At the transition-state theory on r²SCAN+rVV10 level, the reaction O-H* + Ru(tmm)(CO)3 → O-Ru(CO)3(tmm·H)* (Ru(tmm)(CO)3 = tricarbonyl(trimethylenemethane)ruthenium) at a full inhibitor layer of (dimethylamino)trimethylsilane (bound by SiMe3(NMe2) + H* → SiC3H9* + C2H7N; 2.5 per nm²), less one molecule per cell, on (101)-oriented α-cristobalite SiO2 with single ≡Si–OH groups at a surface concentration of 4.9 nm⁻² (1.63 nm² supercell, gas pressure 10 Pa) (remark: not checked against measurements; with estimated vibrations) shows an Arrhenius parameter Ea for the rate constant from the adsorbed state at 250 °C of 1.14 eV, a log10 of the forward prefactor in s⁻¹ at 250 °C, with the adsorbed state as the initial state of 12.1, a log10(k/s⁻¹) from the adsorbed state at 250 °C of 1.2, a common logarithm of the rate coefficient for the reverse process (per second) at 250 °C of 2.4 and a log10 of the site-normalised forward rate (s⁻¹) at 250 °C, reverse step neglected of -6.0.

At the transition-state theory on r²SCAN+rVV10 level, the reaction MoO2Cl2 → MoO2Cl* + Cl* at a full inhibitor layer of (dimethylamino)trimethylsilane (bound by SiMe3(NMe2) → SiC3H9* + C2H6N*; 1.1 per nm²) on Mo(110), with half a layer of O in threefold hollows (2×1) (1.82 nm² cell, gas at 10 Pa) (remark: not checked against measurements; from a constrained structure, not a true saddle; the inhibitors move aside, over an unknown barrier; with estimated vibrations) shows an Arrhenius parameter Ea for the rate constant from the adsorbed state at 400 °C of 0.11 eV, a log10 of the forward prefactor in s⁻¹ at 400 °C, with the adsorbed state as the initial state of 13.2, a log10(k/s⁻¹) from the adsorbed state at 400 °C of 12.4, a common logarithm of the rate coefficient for the reverse process (per second) at 400 °C of 12.6 and a log10 of the site-normalised forward rate (s⁻¹) at 400 °C, reverse step neglected of 4.2.

At the transition-state theory on r²SCAN+rVV10 level, the reaction O-H* + Ru(tmm)(CO)3 → O-Ru(CO)3(tmm·H)* (Ru(tmm)(CO)3 = tricarbonyl(trimethylenemethane)ruthenium) at a full inhibitor layer of aniline (bound by aniline + OH* → C6H6N* + H2O; 2.7 per nm²), less one molecule per cell, on amorphous MoO3 slab with a surface OH density of 4.1 per nm², modeling the native oxide on molybdenum (1.46 nm² supercell, gas pressure 10 Pa) (remark: not checked against measurements; from a constrained structure, not a true saddle; one patch of a glass that a learned potential made; with estimated vibrations) shows an Arrhenius parameter Ea for the rate constant from the adsorbed state at 250 °C of 1.04 eV, a log10 of the forward prefactor in s⁻¹ at 250 °C, with the adsorbed state as the initial state of 13.2, a log10(k/s⁻¹) from the adsorbed state at 250 °C of 3.2 and a log10 of the site-normalised forward rate (s⁻¹) at 250 °C, reverse step neglected of -1.7.

At the transition-state theory on HSE06-D3(BJ)//r²SCAN+rVV10 level, the reaction [C2H5S2]* + HfCl4 → Cl* + [C2H5S2]HfCl3 at a full inhibitor layer of 1,2-ethanedithiol (bound by ethanedithiol + OH* → C2H5S2* + H2O; 3.3 per nm²) on amorphous HfO2 with 6.7 OH per nm² (1.19 nm² cell, gas at 10 Pa) (remark: not checked against measurements; an unconfirmed saddle; one patch of a glass that a learned potential made; with estimated vibrations) shows an Arrhenius parameter Ea for the rate constant from the adsorbed state at 250 °C of 0.53 eV, a log10(k/s⁻¹) from the adsorbed state at 250 °C of 8.0, a common logarithm of the rate coefficient for the reverse process (per second) at 250 °C of 6.5 and a decadic logarithm of the reaction probability per incident molecule at 250 °C of -0.2.

According to transition-state theory on rev-vdW-DF2//r²SCAN+rVV10, the reaction Ru(PhEt)(Et-chd) → Ru(PhEt)* + Et-chd (Ru(PhEt)(Et-chd) = (1-ethyl-1,4-cyclohexadiene)(ethylbenzene)ruthenium) on Co native oxide surface model: wurtzite CoO(0001), 5.7 OH/nm², all bridging (1.40 nm² supercell, gas pressure 10 Pa) (remark: this method missed its lab check on sticking probabilities; a lower path may exist; crowded by its periodic images; this method nearly closes the oxide's gap) has an Arrhenius parameter Ea for the rate constant from the adsorbed state at 250 °C of 1.16 eV and a log10(k/s⁻¹) from the adsorbed state at 250 °C of 2.5.

According to transition-state theory on optB88-vdW//r²SCAN+rVV10, the reaction Ru(tmm)(CO)3 → Ru(tmm)(CO)2* + CO* (Ru(tmm)(CO)3 = tricarbonyl(trimethylenemethane)ruthenium) at a full inhibitor layer of phenylphosphonic acid (bound by PhPO3H2 → PC6H6O3* + ½ H2; 4.5 per nm²), less one molecule per cell, on bare TiN(100) (1.78 nm² cell, gas at 10 Pa) (remark: not checked against measurements; a higher saddle may lie on the way; from a constrained structure, not a true saddle; with estimated vibrations) has an Arrhenius parameter Ea for the rate constant from the adsorbed state at 250 °C of 2.70 eV, a log10(k/s⁻¹) from the adsorbed state at 250 °C of -14.7, a common logarithm of the rate coefficient for the reverse process (per second) at 250 °C of -9.7 and a decadic logarithm of the reaction probability per incident molecule at 250 °C of -26.3.

At the transition-state theory on optB88-vdW//r²SCAN+rVV10 level, the reaction WOCl4 → WOCl3* + Cl* at a full inhibitor layer of butanethiol (bound by BuSH → C4H9S* + ½ H2; 6.1 per nm²) on W (110), bare (1.48 nm² supercell, gas pressure 10 Pa) (remark: not checked against measurements; from a constrained structure, not a true saddle; the adsorbed precursor is ionized, so this holds only at about one per cell; the inhibitors move aside, over an unknown barrier; the top may be a constrained point on the way into the layer; the top of the way in, as none of the reaction's own was located; with estimated vibrations) shows an Arrhenius parameter Ea for the rate constant from the adsorbed state at 400 °C of 4.10 eV and a log10(k/s⁻¹) from the adsorbed state at 400 °C of -18.5.

According to transition-state theory on optB88-vdW//r²SCAN+rVV10, the reaction MoCl5 → MoCl4* + Cl* at a full inhibitor layer of 3-hexyne (bound by hexyne → C6H9* + ½ H2; 3.2 per nm²) on bare cubic TaN(100), distorted (1.54 nm² cell, gas at 10 Pa) (remark: not checked against measurements; each molecule is taken to wait as the bound ion; from a constrained structure, not a true saddle; its electronic state is in doubt; the adsorbed precursor is ionized, so this holds only at about one per cell; the ideal slab's distortion is peculiar to this cell; the inhibitors move aside, over an unknown barrier; the top may be a constrained point on the way into the layer; with estimated vibrations) has an Arrhenius parameter Ea for the rate constant from the adsorbed state at 400 °C of 1.96 eV, a log10(k/s⁻¹) from the adsorbed state at 400 °C of -4.2 and a log10 of the site-normalised forward rate (s⁻¹) at 400 °C, reverse step neglected of -5.4.

According to transition-state theory on r²SCAN+rVV10, the reaction HfCl4 → HfCl3* + Cl* at a full inhibitor layer of aniline (bound by aniline → C6H6N* + ½ H2; 2.4 per nm²), less one molecule per cell, on Ta (110), bare (1.23 nm² supercell, gas pressure 10 Pa) (remark: not checked against measurements; with estimated vibrations) has an Arrhenius parameter Ea for the rate constant from the adsorbed state at 250 °C of 0.55 eV, a log10 of the forward prefactor in s⁻¹ at 250 °C, with the adsorbed state as the initial state of 13.1, a log10(k/s⁻¹) from the adsorbed state at 250 °C of 7.8, a common logarithm of the rate coefficient for the reverse process (per second) at 250 °C of 11.9 and a log10 of the site-normalised forward rate (s⁻¹) at 250 °C, reverse step neglected of 4.1.

At the transition-state theory on r²SCAN+rVV10 level, the reaction [C4H9S]* + AlEt3 → Et* + [C4H9S]AlEt2 (AlEt3 = triethylaluminium) at a full inhibitor layer of butanethiol (bound by BuSH → C4H9S* + ½ H2; 5.7 per nm²) on Ru (0001), bare (1.57 nm² supercell, gas pressure 10 Pa) (remark: not checked against measurements; from a constrained structure, not a true saddle; with estimated vibrations) shows an Arrhenius parameter Ea for the rate constant from the adsorbed state at 250 °C of 3.15 eV, a log10 of the forward prefactor in s⁻¹ at 250 °C, with the adsorbed state as the initial state of 10.7, a log10(k/s⁻¹) from the adsorbed state at 250 °C of -19.7 and a decadic logarithm of the reaction probability per incident molecule at 250 °C of -33.0.

At the transition-state theory on optB88-vdW//r²SCAN+rVV10 level, the reaction Ru(tmm)(CO)3 → Ru(tmm)(CO)2* + CO (Ru(tmm)(CO)3 = tricarbonyl(trimethylenemethane)ruthenium) on β-Si3N4(0001) slab with surface densities of 6.0 nm⁻² for Cl and 6.0 nm⁻² for NH (1.50 nm² supercell, gas pressure 10 Pa) (remark: r2SCAN+rVV10 missed its lab check on sticking probabilities) shows an Arrhenius parameter Ea for the rate constant from the adsorbed state at 250 °C of 1.72 eV, a log10(k/s⁻¹) from the adsorbed state at 250 °C of -2.9, a common logarithm of the rate coefficient for the reverse process (per second) at 250 °C of 9.8 and a decadic logarithm of the reaction probability per incident molecule at 250 °C of -16.1.

According to transition-state theory on optB88-vdW//r²SCAN+rVV10, the reaction Co(CO)3(NO) → Co(CO)3* + NO* at a full inhibitor layer of butanethiol (bound by BuSH → C4H9S* + ½ H2; 6.1 per nm²) on Cu (111), bare (1.48 nm² supercell, gas pressure 10 Pa) (remark: not checked against measurements; from a constrained structure, not a true saddle; the inhibitors move aside, over an unknown barrier; with estimated vibrations) has an Arrhenius parameter Ea for the rate constant from the adsorbed state at 250 °C of 3.61 eV, a log10(k/s⁻¹) from the adsorbed state at 250 °C of -22.5 and a decadic logarithm of the reaction probability per incident molecule at 250 °C of -36.1.

At the transition-state theory on r²SCAN+rVV10 level, the reaction Ru(acac)2(CO)2 → C12H13O6Ru* + H* (by C-H scission; Ru(acac)2(CO)2 = bis(acetylacetonato)dicarbonylruthenium) on Pt (111), bare (1.67 nm² supercell, gas pressure 10 Pa) (remark: this method missed its lab check on sticking probabilities; the adsorbed molecule has a nearly broken bond) shows an Arrhenius parameter Ea for the rate constant from the adsorbed state at 250 °C of 0.67 eV, a log10 of the forward prefactor in s⁻¹ at 250 °C, with the adsorbed state as the initial state of 12.6 and a log10(k/s⁻¹) from the adsorbed state at 250 °C of 6.2.

At the transition-state theory on ωB97M-V//r²SCAN+rVV10 level, the reaction O-H* + Ru(tmm)(CO)3 → O-Ru(CO)3(tmm·H)* (Ru(tmm)(CO)3 = tricarbonyl(trimethylenemethane)ruthenium) on hydroxylated rutile SnO2(110) (4.7 terminal and 4.7 bridging OH per nm²) (1.29 nm² supercell, gas pressure 10 Pa) (remark: r2SCAN+rVV10 missed its lab check on sticking probabilities; a lower path may exist; other bonds change too; sensitive to the slab's thickness) shows an Arrhenius parameter Ea for the rate constant from the adsorbed state at 250 °C of 1.08 eV, a log10(k/s⁻¹) from the adsorbed state at 250 °C of 1.9, a common logarithm of the rate coefficient for the reverse process (per second) at 250 °C of 4.0 and a log10 of the site-normalised forward rate (s⁻¹) at 250 °C, reverse step neglected of -6.4.

At the transition-state theory on r²SCAN+rVV10 level, the reaction MoCl5 → MoCl4* + Cl* at a full inhibitor layer of butanal (bound by butanal → C4H7O* + ½ H2; 6.1 per nm²) on Co (0001), bare (1.47 nm² supercell, gas pressure 10 Pa) (remark: not checked against measurements; an unconfirmed saddle; the adsorbed precursor is ionized, so this holds only at about one per cell; the inhibitors move aside, over an unknown barrier; with estimated vibrations) shows an Arrhenius parameter Ea for the rate constant from the adsorbed state at 400 °C of 2.14 eV, a log10 of the forward prefactor in s⁻¹ at 400 °C, with the adsorbed state as the initial state of 12.1, a log10(k/s⁻¹) from the adsorbed state at 400 °C of -3.9 and a log10 of the site-normalised forward rate (s⁻¹) at 400 °C, reverse step neglected of -8.6.

According to transition-state theory on HSE06-D3(BJ)//r²SCAN+rVV10, the reaction O-H* + Ru(EtCp)2 → O-Ru(EtCp)* + EtCpH (Ru(EtCp)2 = bis(ethylcyclopentadienyl)ruthenium) at a full inhibitor layer of (dimethylamino)trimethylsilane (bound by SiMe3(NMe2) + H* → SiC3H9* + C2H7N; 2.5 per nm²), less one molecule per cell, on a-Si2N2O surface with 1.7 NH2 nm⁻², 3.4 OH nm⁻² and 3.4 NH nm⁻² (1.18 nm² supercell, gas pressure 10 Pa) (remark: not checked against measurements; its edge-sharing tetrahedra may be unusually reactive; one patch of a glass that a learned potential made; the slab has a lower form; with estimated vibrations) has an Arrhenius parameter Ea for the rate constant from the adsorbed state at 250 °C of 2.89 eV, a log10(k/s⁻¹) from the adsorbed state at 250 °C of -15.0, a common logarithm of the rate coefficient for the reverse process (per second) at 250 °C of 8.5 and a decadic logarithm of the reaction probability per incident molecule at 250 °C of -26.6.